Computed values

Q: What does PET-OMAD-S (machine-learned potential) give for ZnCuS<sub>2</sub> (space group Pmc2<sub>1</sub>) (ε_[100] = -2.25%, uniaxial)?
A: The total energy per atom referenced to zero strain is 1.477 meV per atom and the axial stress under uniaxial loading (tensile positive) is -1.108 GPa.

Task: estimate the PBE result for rocksalt SiC (uniaxial ε_[111] = +3.6%, ε<sub>⊥</sub> = 0) (remark: doubtful).
Answer: total energy per atom referenced to zero strain 21.12 meV per atom

Q: What does PBE give for a sheet of In4TeS3 (+3% biaxial strain in its plane)?
A: The total energy per atom referenced to zero strain is 9.657 meV per atom and the average in-plane stress σ<sub>2D</sub> (+ tensile, − compressive) is 0.879 N/m.

Task: estimate the PBEsol result for SnMgSiGeN4 (space group Cm) (+2% biaxial strain in the (001) plane).
Answer: total energy per atom referenced to zero strain 7.661 meV per atom and mean biaxial stress (tension positive) 4.911 GPa

Task: estimate the MACE-MPA-0 (machine-learned potential) result for Al<sub>2</sub>GaInO<sub>6</sub> (space group Cm) ((100) plane strained biaxially by +3%).
Answer: total energy per atom referenced to zero strain 15.43 meV per atom and mean biaxial stress (tension positive) 7.067 GPa

Q: What does PET-OMat-S (machine-learned potential) give for Ni<sub>3</sub>PtCo<sub>3</sub> (space group R3m) (ε_[0001] = -1%, uniaxial)?
A: The total energy per atom referenced to zero strain is 1.159 meV per atom and the axial stress under uniaxial loading (tensile positive) is -3.208 GPa.

Task: estimate the r2SCAN result for Sc2InGaSe6 (space group R3) (+1% biaxial strain in the (0001) plane).
Answer: total energy per atom referenced to zero strain 1.736 meV per atom and mean biaxial stress (tension positive) 1.198 GPa

Task: estimate the LDA result for ordered Ge<sub>0.625</sub>Si<sub>0.375</sub> (space group P3m1) (ε_[11-20] = -2.4%, uniaxial).
Answer: total energy per atom referenced to zero strain 6.135 meV per atom and axial stress under uniaxial loading (tensile positive) -3.836 GPa